DFT results

According to PET-MAD-S 1.6 (machine-learned potential), ordered Si₀.₅Sn₀.₅ in P6₃mc, no. 186 has a mean atomic volume of 27.4 Å³/atom. According to PBE, AgMo3 in Pm-3m has a compression modulus of 221 GPa. According to PBEsol, the barium calcium titanium oxide BaCaTiO₄ in I4mm, no. 107 (-0.8% biaxial strain in the (100) plane) has a length of lattice vector c of 12.59 Å, a theoretical density of 5.011 g/cm³, an avg. NN distance rNN of 2.109 Å, a shortest bond length from Ba to its first coordination sphere of 2.482 Å, a longest center-to-vertex distance in the Ba coordination polyhedron of 2.776 Å and an out-of-plane strain normal to (100) of 0.536 %. According to r2SCAN, the Fe-Co-Al compound Fe₂CoAl in P4/mmm, no. 123 has a N(E) within ~0.2 eV of EF of 0.813 states/eV per atom, a mean Fermi speed of 2.897 10⁵ m/s, a degree of spin polarisation around EF of -64.12 % and a maximum local spin moment of 2.441 μB. According to HSE06@PBE, InAsO4 in P3121 has a calculated lowest direct band-gap energy E_dir of 4.308 eV. According to HSE06, ordered Sc₀.₇₅In₀.₂₅N in Cmmm, no. 65 (+2.4% biaxial strain in the (001) plane) has a calculated lowest direct band-gap energy E_dir of 1.748 eV. At the LDA level, the Pt-Ni compound Pt₅Ni₃ in Cmm2, no. 35 (-1% biaxial strain in the (100) plane) shows a N(E) within ~0.2 eV of EF of 1.807 states/eV per atom, a degree of spin polarisation around EF of -39.49 % and a maximum local spin moment of 0.715 μB. According to PBE, rock-salt VN (on the lattice of VC) has an avg. NN distance rNN of 2.077 Å and an average N-site bond length (6 nearest neighbors) of 2.077 Å. According to PBE, Nb₂TaCP₂ in Cm, no. 8 has a mean atomic volume of 14.7 Å³/atom. At the PBEsol level, the calcium zinc oxide CaZn₃O₄ in Cm, no. 8 shows a mean atomic volume of 13.0 Å³/atom. At the revTPSS level, LuLaSi₂O₇ in C2, no. 5 (remark: doubtful: it includes the strain energy of another functional's geometry) shows a formation energy per atom of -3.24 eV per atom. At the PBE+U level, the europium platinum boride Eu₃Pt₇B₂ in R3̄m, no. 166 shows a maximum local spin moment of 6.740 μB.